First-principles data

| crystal | system | theory | remark | result |
|---|---|---|---|---|
| amorphous HfO2 with 6.7 OH per nm² | reaction O-H* + Hf(NMe2)4 → O-Hf(NMe2)3* + HNMe2 (Hf(NMe2)4 = tetrakis(dimethylamido)hafnium) at a full inhibitor layer of (3-aminopropyl)triethoxysilane (bound by APTES + H* → SiC7H18NO2* + C2H6O; 1.7 per nm²), 1.19 nm² cell | HSE06-D3(BJ)//r2SCAN+rVV10 | not checked against measurements; one patch of a glass that a learned potential made | reaction energy with the products still adsorbed, referenced to the separated reactants 0.22 eV |
| clean Ru(0001) surface | reaction Ru(EtCp)2 → C14H17Ru* + H* (by C-H scission; Ru(EtCp)2 = bis(ethylcyclopentadienyl)ruthenium) at a full inhibitor layer of butyl(dimethylamino)dimethylsilane (bound by SiMe2(nBu)(NMe2) → SiC8H20N* + ½ H2; 1.9 per nm²), 1.57 nm² cell, gas at 10 Pa | transition-state theory on r2SCAN+rVV10 | not checked against measurements; an unconfirmed saddle; the inhibitors move aside, over an unknown barrier; with estimated vibrations | Ea(from adsorbed state, 250 °C) in the Arrhenius rate law 0.65 eV; log10 of the pre-exponential factor for the reaction from the adsorbed state in s⁻¹ at 250 °C 12.8; base-10 logarithm of the unimolecular rate constant from the adsorbed state in s⁻¹ at 250 °C 6.6; log10 of the reverse rate constant in s⁻¹ at 250 °C 6.9; log10 of the reactive sticking probability at 250 °C -5.1 |
| SiO2(101) in the α-cristobalite phase functionalized with Si-H groups at 4.9 nm⁻² | reaction Si-H* + HfCp(NMe2)3 → Si-NMe2* + HfH(C5H5)(NMe2)2 (HfCp(NMe2)3 = (cyclopentadienyl)tris(dimethylamido)hafnium), 1.63 nm² cell, gas at 10 Pa | transition-state theory on ωB97M-V//r2SCAN+rVV10 | r2SCAN+rVV10 missed its lab check on sticking probabilities | Ea(from adsorbed state, 250 °C) in the Arrhenius rate law 0.61 eV; base-10 logarithm of the unimolecular rate constant from the adsorbed state in s⁻¹ at 250 °C 4.7; log10 of the reverse rate constant in s⁻¹ at 250 °C 10.5; log10 of the reactive sticking probability at 250 °C -8.1 |
| clean W(110) surface | dichlorobis(cyclopentadienyl)hafnium adsorbed on a full inhibitor layer of aniline (bound by aniline → C6H6N* + ½ H2; 2.7 per nm²), 1.48 nm² cell | r2SCAN+rVV10 | not checked against measurements | energy of molecular adsorption, with negative values meaning bound -0.92 eV |
| clean Cu(111) surface | reaction Hf(NMe2)4 → Hf(NMe2)3* + NMe2* (Hf(NMe2)4 = tetrakis(dimethylamido)hafnium) at a full inhibitor layer of butanoic acid (bound by nPrCOOH → C4H7O2* + ½ H2; 6.1 per nm²), 1.48 nm² cell, gas at 10 Pa | transition-state theory on rev-vdW-DF2//r2SCAN+rVV10 | not checked against measurements; a lower path may exist; a structure isn't fully relaxed; from a constrained structure, not a true saddle; the inhibitors move aside, over an unknown barrier; with estimated vibrations | base-10 logarithm of the unimolecular rate constant from the adsorbed state in s⁻¹ at 250 °C -52.2 |
| bare TiN(100) slab | reaction GaMe3 → GaMe2* + Me* (GaMe3 = trimethylgallium) at a full inhibitor layer of aniline (bound by aniline → C6H6N* + ½ H2; 4.5 per nm²), less one molecule per cell,, 1.78 nm² cell, gas at 10 Pa | transition-state theory on r2SCAN+rVV10 | not checked against measurements; from a constrained structure, not a true saddle; with estimated vibrations | Ea(from adsorbed state, 250 °C) in the Arrhenius rate law 0.35 eV; log10 of the pre-exponential factor for the reaction from the adsorbed state in s⁻¹ at 250 °C 10.6; base-10 logarithm of the unimolecular rate constant from the adsorbed state in s⁻¹ at 250 °C 7.3; log10 of the reverse rate constant in s⁻¹ at 250 °C 12.1; log10(forward TOF / s⁻¹) at 250 °C, without the back reaction 2.3 |